First-principles data

| Compound | Space group | System | experiment | Functional | Remark | Result |
|---|---|---|---|---|---|---|
| Zr2Al4C5 | R-3m | Ru-for-Zr substitution (RuZr), 1/8 substitution | - | GGA-PBEsol | - | DOS within ~0.4 eV of E_F 0.221 states/eV per atom |
| Cu3Au-type Ni3Mn | - | - | ordered moment = 3.18 μB (powder, for Mn, ordered, W = 0.905, neutron diffraction) | OFR2 | - | DOS within ~0.4 eV of E_F 0.942 states/eV per atom; spin polarization ratio near the Fermi energy 2.98 %; highest spin magnetic moment among all atomic sites 3.388 μ_B |
| MoTi3Si4 | Cmc21 | neutral vacant Mo site (VMo), supercell size: 32 atoms | - | GGA-PBEsol | - | DOS within ~0.4 eV of E_F 0.494 states/eV per atom |
| Mn3Cr2V | P4/mmm | - | - | rVV10 | - | DOS within ~0.4 eV of E_F 1.351 states/eV per atom |
| Ag16Ca6N | Im-3m | - | - | HSE06 hybrid DFT | - | DOS within ~0.4 eV of E_F 0.318 states/eV per atom |
| alpha-Nb2C | Pnma | - | - | r2SCAN meta-GGA | - | DOS within ~0.4 eV of E_F 0.379 states/eV per atom |
| WMoTa2S3Se5 | Cm | - | - | rev-vdW-DF2 | - | DOS within ~0.4 eV of E_F 0.385 states/eV per atom; formation energy referenced to the Cm phases of Ta2Mo2S3Se5 and Ta2W2S3Se5 -0.332 meV atom⁻¹ |
| Sn4Ti6Zr | R-3m | - | - | HSE06 hybrid DFT | - | DOS within ~0.4 eV of E_F 0.671 states/eV per atom |
| MoWTi2Se8 | Imm2 | Pb-for-Ti substitution (PbTi), 1/4 substitution | - | rVV10 | - | DOS within ~0.4 eV of E_F 0.388 states/eV per atom |
| Cu2NpGe2 | I4/mmm | Ni-for-Cu substitution (NiCu), 1/10 substitution | - | GGA-PBEsol | doubtful | DOS within ~0.4 eV of E_F 1.461 states/eV per atom; spin polarization ratio near the Fermi energy 80.06 %; net spin magnetic moment per cell 19.06 μ_B |
| VTa4NbC6 | P3m1 | - | - | AM05 | - | DOS within ~0.4 eV of E_F 0.363 states/eV per atom |
| Mg6GaO8 | Fm-3m | - | - | DFT-LDA | - | DOS within ~0.4 eV of E_F 0.549 states/eV per atom |
| marcasite-type RuN2 | - | B-for-N substitution (BN), 1/16 substitution | - | GGA-PBEsol | - | DOS within ~0.4 eV of E_F 0.427 states/eV per atom |
| Al7Ag5Y | C2 | Cd-for-Al substitution (CdAl) (next to 6 Ag, 7 Al and 1 Y), 1/14 substitution | - | GGA-PBEsol | - | DOS within ~0.4 eV of E_F 0.257 states/eV per atom |
| Zn3AgTi12 | P4/mmm | - | - | r2SCAN meta-GGA | - | DOS within ~0.4 eV of E_F 1.230 states/eV per atom |
| L12 CuAu3 | - | Cr-for-Au substitution (CrAu), 4.17% Cr substitution | - | r2SCAN meta-GGA | - | DOS within ~0.4 eV of E_F 0.286 states/eV per atom; spin polarization ratio near the Fermi energy -0.65 %; net spin magnetic moment per cell 4.097 μ_B; highest spin magnetic moment among all atomic sites 3.820 μ_B |